Calculated properties

## barium phosphide Ba₅P₄ (No. 64)
HSE06 + spin-orbit coupling results
intrinsic a-axis conductivity per unit relaxation time (σ_a/τ) at T = 900 K: 0.00013 ×10¹⁸ per Ω m s
relaxation-time-normalized electrical conductivity of the undoped crystal parallel to the b axis at 900 K: 0.0012 ×10¹⁸ per Ω m s
conductivity-to-relaxation-time ratio (undoped, c direction, 900 K): 0.0018 ×10¹⁸ per Ω m s

## double perovskite Sm₂NiMnO₆, evaluated at temperature T = 300 K
r²SCAN+U results
cubic-to-harmonic force ratio in percent at classical thermal displacements: 14
four-phonon share of heat-carrying phonon scattering in per cent: 4
tunnelling contribution as a percentage of thermal conductivity: 5